α-cristobalite SiO2(101) with a single-silanol density of 4.9 nm⁻², reaction O-Ta(NMe2)4* + H2O2 → O-Ta(NMe2)3(OOH)* + HNMe2 (co-reactant's ligand exchange; following O-H* + Ta(NMe2)5 → O-Ta(NMe2)4* + HNMe2; the grafted Ta is bonded to one O of the surface), simulation box cross-sectional area: 1.63 nm2
functional: r²SCAN+rVV10
remark: this method missed its lab check on barriers; a lower path may exist
ΔE‡ relative to the adsorbed reactants: 0.30 eV
barrier height measured from the separated reactants: -0.50 eV
reverse barrier from the adsorbed products: 1.32 eV
overall energy barrier including desorption (largest rise from any state to a subsequent one): 1.29 eV